Calculated properties

Mg3ZnO4 (Pm-3m)
functional: SCAN
mixing energy relative to MgO and ZnO in the Fm-3m structure: -4.171 meV/atom

MgZnO2 (P4/mmm)
functional: HSE06
remark: doubtful: it includes the strain energy of another functional's geometry
mixing energy relative to MgO and ZnO in the Fm-3m structure: -3.315 meV/atom

MgZn3O4 (Pm-3m)
functional: SCAN
mixing energy relative to MgO and ZnO in the Fm-3m structure: -4.341 meV/atom